| crystal | symmetry | method | ε_static (point-charge screening) |
|---|---|---|---|
| CaLu2ZrSeS5 | P1 | r²SCAN+rVV10 | 15.0 |